Compound, Symmetry, Case, Method, Result
Hf3 N5 Zr2, #166, "neutral zirconium vacancy, 30-atom cell", r²SCAN, density of states within about 0.4 eV of the Fermi energy 0.255 states/eV per atom
Fe4SbAs, P4mm, "neutral Sb-on-As antisite, 24-atom cell", GGA-PBEsol, average outward breathing displacement of the defect's nearest neighbours 0.082 Å; greatest distance moved by any host atom 0.310 Å
Au2 Mn1 (0 0 1) surface, #139, 12.9 Å film, GGA-PBEsol, density of states within about 0.2 eV of the Fermi energy 0.495 states/eV per atom; DOS spin polarization near E_F -42.11 %; maximum site-projected spin moment 3.902 μ_B
Cd3Hg2Se2Te3, R3m, -, PET-OMat-S (machine-learned potential), polycrystalline shear modulus in the Voigt-Reuss-Hill approximation 13.89 GPa; E_VRH 37.01 GPa; elastic stiffness coefficient c11 59.45 GPa; elastic stiffness coefficient c12 26.80 GPa; elastic stiffness coefficient c13 24.14 GPa; elastic stiffness coefficient c33 62.53 GPa